Simulation summary

r²SCAN predicts that Ag1 Al1 Te4 Zn2 (I4̄2m) has a powder d_eff of 45.3 pm/V, a maximum second-order NLO coefficient d for co-polarized fundamental and SH waves of 61.9 pm/V and a Miller's rule coefficient Δ of 0.143 pm/V.
r²SCAN gives MgBeSe2 (I-42d) a 298 K rms displacement ⟨u_c²⟩^(1/2) of magnesium atoms of 0.115 Å, a Mg RMS displacement ⊥ c at 298 K of 0.104 Å, a 298 K rms displacement ⟨u_c²⟩^(1/2) of beryllium atoms of 0.103 Å, a Be RMS displacement ⊥ c at 298 K of 0.103 Å, a 298 K rms displacement ⟨u_c²⟩^(1/2) of selenium atoms of 0.095 Å and a Se RMS displacement ⊥ c at 298 K of 0.090 Å.